Calculated properties

monoclinic CoFeNiPd (P2/m) by EAM (force field) → volume 12.3 Å³ per atom
cubic F3Pb (Fm-3m) by DFT-LDA → volume 21.7 Å³ per atom
TiSnS4 (P21/c) by PET-OMAD-S (machine-learned potential) → volume 18.9 Å³ per atom
tetragonal B4Fe10GaGe (I422) by r2SCAN meta-GGA → volume 10.3 Å³ per atom